Calculated properties

compound, case, functional, remark, closest-contact distance between adsorbate Ti and surface Cl atoms not bonded to each other [Å], maximum change in Ti–O bond length upon adsorption [Å]
"Ti(OMe)4 adsorbed on Si(100)-(2×1), with one Cl on each dimer atom", "undissociated, 0.85 molecules/nm²", r²SCAN+rVV10, "at best metastable, as a reacted form is lower in r2SCAN+rVV10", 3.87, 0.015